Al2SbAs (space group P-4m2) / B3PW91 (remark: doubtful: it includes the strain energy of another functional's geometry) / mixing enthalpy with respect to F-43m AlSb and F-43m AlAs 39.38 meV atom⁻¹